Computed values

InAlAsSb (Pmm2) (+1.5% biaxial strain in the (100) plane) was studied in PBE, where its longest distance from As to its first shell of neighbours equals 2.708 Å and its strain normal to the (100) plane equals -0.916 %.
Within LDA, SnSi11 (P3m1) (at the lattice parameters of GeSi11) is found to have a density of states within about 0.4 eV of the Fermi level of 0.078 states/eV per atom.